Calculated properties

gas-phase ligand exchange Rh(C2H4)2Cp + AlCl3 → Rh(C2H4)2Cl + AlCpCl2; r²SCAN-D4//ωB97X-D3(BJ) (remark: not checked against measurements; a lower saddle may exist); ΔH$_{TS}$ (298 K, singlet, step 1 of 2, vs. separated reactants) -10.3 kJ/mol
gas-phase oxidative addition RhCp + CH4 → RhH(CH3)Cp; PW6B95-D3(BJ)//ωB97X-D3(BJ) (remark: the same calculation in ωB97M-V missed its lab check on activation energies); ΔH$_{TS}$ (298 K, singlet, step 2 of 2, vs. separated reactants) 14.2 kJ/mol
gas-phase ligand exchange RuCp2 + AlCl3 → RuCpCl + AlCpCl2; PW6B95-D3(BJ)//ωB97X-D3(BJ) (remark: not checked against measurements); ΔH$_{TS}$ (298 K, singlet, step 1 of 2, vs. separated reactants) 62.2 kJ/mol
gas-phase ligand exchange RhCp(CO)2 + AlCl3 → RhCl(CO)2 + AlCpCl2; PW6B95-D3(BJ)//ωB97X-D3(BJ) (remark: not checked against measurements); ΔH$_{TS}$ (298 K, singlet, step 1 of 2, vs. separated reactants) 9.4 kJ/mol